Simulation summary

When CaMgGa4 (space group Immm, orthorhombic) is calculated with DFT-r2SCAN, the abs(C_Q) for Mg is 5.06 MHz, the highest-frequency Mg NQR line is 1.36 MHz, the electric field gradient V_zz at Ga is 3.18 ×10²¹ V/m², the EFG asymmetry parameter η at the Ga site is 0.15, the abs(C_Q) for Ga is 13.2 MHz and the highest-frequency Ga NQR line is 6.60 MHz.

We ran r²SCAN + SOC on K2HgO2 (space group I4/mmm, tetragonal) and found that its r2SCAN+SOC band gap is 2.40 eV.